First-principles data

According to r2SCANh, Ba2ZnAsSb in P2_1/m, #11 has a calculated band gap Eg of 1.1 eV.